DFT results

Q: What does r2SCAN+rVV10 give for the Pt(111)/SnS monolayer contact (remark: the sheet didn't stay whole)?
A: The ideal work of separation (unrelaxed) is 1.933 J/m2, the vertical distance between the monolayer and the surface is 2.332 Å, the contact work function is 5.897 eV and the vacuum level change (sheet-covered minus bare surface) is -1.734 eV.